Simulation summary

IrMo₂Rh₅ (Amm2), neutral Mo antisite on the Rh site (Mo_Rh) (site 2 of 3), 32-atom cell; HSE06; density of states within about 0.4 eV of the Fermi level: 0.542 states/eV per atom
Ta3Ga2N (P4132); rev-vdW-DF2 (remark: doubtful: the average over energy may be far from the value at the Fermi level itself, and can even change the other way); density of states within about 0.4 eV of the Fermi level: 0.413 states/eV per atom